[PBEsol+DMFT] monoclinic MnS2 (space group Pm), neutral v_S center (site 4 of 4), 24 atoms/cell: largest lasting moment of a d shell in the paramagnet = 2.931 μB, largest instantaneous moment of a d shell = 3.236 μB
[hybrid DFT (HSE06)] rutile TiO2 (space group P42/mnm), Pt substituting for Ti, 1 in 8: lattice constant a = 4.584 Å, lattice constant c = 2.961 Å, mean distance from the doped site to its 6 nearest neighbours = 1.992 Å, change in volume per atom = 0.680 %
[WC] (010) monoclinic Nb2TiC3 surface (space group C2/m), 14.0 Å thick: density of states within about 0.2 eV of the Fermi level = 0.375 states/eV per atom
[PET-OMAD-S (machine-learned potential)] (11-20) rhombohedral Cd4HgSTe4 surface (space group R3m), 9.0 Å thick: surface energy = 0.21 J/m²
[SOGGA11] NiSi2 (space group Fm-3m), Mg substituting for Ni, 1 in 16: substitution energy = 2.65 eV
[DFT (PBEsol)] Sr2SnO4 (space group P42/ncm), Lu substituting for Sn, 1 in 4: net spin moment of the cell = 1 μB, largest spin moment on one atom = 0.181 μB
[DFT (LDA)] Cs2Se, (010) slab, roughly 10 Å in thickness, outermost Cs sites occupied by Tl: ionization potential = 4.56 eV
[hybrid DFT (HSE06)] orthorhombic Zr10Ti2PdIn3 (space group Pmm2), distant pair: density of states within about 0.4 eV of the Fermi level = 0.842 states/eV per atom
[DFT (PBEsol)] InVO4-I, Sb_In center (site 1 of 2), 1 of 4 replaced: substitution energy = 1.15 eV
[DFT (r2SCAN)] ScRuAl5 (space group P4/mmm), Pt substituting for Ru, 1 in 4: lattice constant a = 4.210 Å, lattice constant c = 6.717 Å, mean distance from the doped site to its 8 nearest neighbours = 2.540 Å, change in volume per atom = 0.399 %
[DFT (r2SCAN)] Pd2Au3In2, (100) slab, thickness t ≈ 9 Å (ordered-cell indices): calculated band gap = 0.00 eV
[DFT (LDA)] (11-20) hexagonal RbY2TlS4 surface (space group P-6m2), 10.0 Å thick: electron affinity = 2.43 eV